Calculated properties

compound	space group	case	method	remark	result
V_O near the a-Al₂O₃/a-InGaZnO₄ interface	-	0.2 Å into the amorphous InGaZnO4 from interface 1, total charge 0, reaction: the O vacancy + H2 → 2 H on its cations	RPBE	one path at one site in one model; not checked against measurements	relative energy of the initial state (zero: separated neutral site and H₂ gas molecule) 0.89 eV; final-state energy on the reaction path, measured from the unreacted neutral site and isolated H₂ 1.50 eV
zinc-blende CdS	-	Ag_{Cd} defect	DD-RSH-CAM	a charge may not be stable; a lower state may be missing; this method missed its lab check on levels	0–0 transition energy for electron capture starting from charge state 0 1.90 eV; reorganisation energy λ for electron capture by a centre of charge 0 0.28 eV; avg. phonon energy (e⁻ capture at q = 0) 28 meV; lower bound to the Huang-Rhys S factor for electron capture at a centre in charge state 0 10.1; classical electron capture barrier ΔE_b (initial charge 0) 2.34 eV; emission peak energy for radiative electron capture in charge state 0 1.62 eV
short-circuited ZrN(111)/wz-Al₀.₆₇Sc₀.₃₃N(0001)/ZrN(111) heterostructure with each electrode terminated by its N plane	-	abrupt single-domain model, film of 8 cation layers, zigzag-chain ordering of the minority cation, NaCl-type ZrN coherently strained to the film, at the interface where P points from the film into the electrode	r2SCAN+rVV10	not checked against measurements; an electrode reconstructed	d_int (last cation plane of the film to first plane of the electrode) 1.99 Å; first-layer buckling of the electrode 0.03 Å; QTAIM charge per unit area on the closer half of the electrode -4.88 e/nm²; mean QTAIM charge of the outermost N atoms in the film -2.22 e; signed distance from the film's outermost cation plane to its outermost nitrogen atom (outward positive) -0.47 Å
the reaction RuHCl3* → RuCl3* + H* on Al-terminated RuAl(100)	-	-	harmonic transition-state theory on r2SCAN+rVV10//rev-vdW-DF2	the same calculation in rev-vdW-DF2 missed its lab check on barriers; a bond is so stretched that an adsorbate may be little more than its pieces	lg(k_rev/s⁻¹) at 300 °C, site-normalised, unit coverages 10.4
the Σ9 (771)/(-5-57)[1-10] asymmetric tilt grain boundary in diamond-cubic Ge	-	-	DFT-r2SCAN	not checked against measurements	bulk work of separation W_sep for the same planes as the GB 2.42 J/m²
BN adsorbate on Rh(111)	-	-	rev-vdW-DF2	-	adsorbate net charge from Bader charge analysis -0.43 e; adsorption-induced work function shift Δφ for a surface area of 1.01 nm² per adsorbate 0.07 eV; highest harmonic vibrational frequency of the adsorbate 1121 cm-1
HF-induced splitting of SiF₃-OSi(OH)₂F (SiO₂ model cluster) at its Si–O bond under aqueous conditions	-	associative pathway, 3 additional explicit waters, etchant concentration 1 mol/L	ωB97M-V/C-PCM//B3LYP-D4	this method missed its lab check	maximum Gibbs energy rise from the reactants or any minimum to a later transition state at 25 °C 31.2 kJ/mol; log₁₀(k_TST/s⁻¹) per bond (25 °C, [etchant] = 1 M) 7.3
bare Mo(110)	-	reaction [C5H7O2]* + Mo(cht)(CO)3 → [C5H7O2]Mo(cht)(CO)2* + CO (Mo(cht)(CO)3 = tricarbonyl(cycloheptatriene)molybdenum) at a full inhibitor layer of acetylacetone (enol) (bound by Hacac → C5H7O2* + ½ H2; 3.3 per nm²), 1.54 nm² cell	rev-vdW-DF2//r2SCAN+rVV10	not checked against measurements	reaction energy to the adsorbed products, relative to the separated reactants 1.57 eV; ΔE_rxn (separated reactants → separated products) 1.58 eV
AlN(0001), with NH2 on three in four of the top Al atoms and NH3 on the rest, carrying the product of N-H* + Mo(NtBu)2(NMe2)2 → N-Mo(NtBu)2(NMe2)* + HNMe2	-	reaction Mo(NtBu)2(NMe2)* + H2 → MoH(NtBu)2* + HNMe2, 1.00 nm² supercell	r2SCAN+rVV10	the polar slab has an unscreened field; the precursor's own reaction is doubtful; the reference surface relaxed to a lower form	newly formed Mo-H bond length in the product 1.72 Å
Ta₂P	Pnnm	-	rev-vdW-DF2	-	nearest-neighbor P-P distance 3.325 Å; shortest phosphorus-tantalum distance 2.488 Å; nearest-neighbor Ta-Ta distance 2.870 Å
surface reaction Si₃H₈(ad) → SiH₃SiH₂(ad) + SiH₃(ad) on Si-terminated TiSi₂(021) (C49 phase, axis order a < c < b)	-	-	RPBE//rev-vdW-DF2	an adsorbate has partly split; further bonds break past the saddle; the reactant is unbound in this method, so this means little	E_a from the adsorbed reactant 0.16 eV
ScOsGe	P-62m	r2SCAN structure	r2SCAN + Boltzmann transport with a constant relaxation time	this method missed its lab check on Hall coefficients for a constant mean free path; a component's sign depends on the scattering that is assumed; may not be converged; so anisotropic that a polycrystal's value can lie far from the mean; numerically unsure, as it hardly conducts in one direction	ordinary R_H at 295 K (H ∥ a, low-field limit, negative if electron-like) 8.12 ×10⁻¹⁰ m³/C; ordinary Hall coefficient R_0 in the low-field limit (T = 295 K, H ∥ c, negative for electrons) 64.1 ×10⁻¹⁰ m³/C; orientationally averaged weak-field ordinary Hall coefficient at 295 K 26.8 ×10⁻¹⁰ m³/C
isolated neutral V–Os atom pair	-	lowest electronic state found, head-on collision, vs. center-of-mass energy	scalar-relativistic MP2	not checked against measurements	r_min(E = 300 eV) 0.839 Å; r_min(E = 1000 eV) 0.632 Å; r_min(E = 3000 eV) 0.4541 Å
amorphous SiO₂ with an OH coverage of 4.1 nm⁻²	-	etch step (*O)2Si(OH)2 + HF(g) → (*O)SiF(OH)2 + *OH (HF breaking the Si-O back bond), Si site, starting Si-O bonds (Å): 1.60, 1.63, 1.64, 1.64, cell 1.45 nm²	HSE06-D3(BJ)//r2SCAN+rVV10	r2SCAN+rVV10 missed its lab check on barriers; one patch of a glass that a learned potential made; one site of one small amorphous model; the surface is metastable, as it has a lower form	energy barrier from the adsorbed state 1.15 eV; transition-state energy relative to the separated reactants 0.57 eV
a-Si₃N₄ surface bearing 4.3 NH₂ groups and 4.3 NH groups per nm²	-	reaction N-H* + WF6 → N-WF5* + HF, 1.16 nm² supercell	r2SCAN+rVV10	not checked against measurements; its edge-sharing tetrahedra may be unusually reactive; one patch of a glass that a learned potential made; the slab has a lower form	reaction energy to the adsorbed products, relative to the separated reactants -0.49 eV; ΔE_rxn (separated reactants → separated products) -0.14 eV; energy required to desorb the gaseous product 0.35 eV
amorphous oxide with a metal composition of In:Ga:Zn = 4:1:1	-	O atom (bonded to 2 In and 1 Ga; 2.55 Å from the defect) at interstitial H (charge -1; as a hydroxyl; nearest metals Ga at 2.3 Å, In at 2.4 Å, In at 2.6 Å, Zn at 2.7 Å and In at 2.7 Å)	DFT-r2SCAN	such values missed their lab check; a learned potential made the glass; metals trap two of the electrons, and in HSE06 such forms are almost never as stable as charge +1; the sign means little, as η is near 1	¹⁷O quadrupolar coupling constant C_Q 3.48 MHz; quadrupolar asymmetry 0.99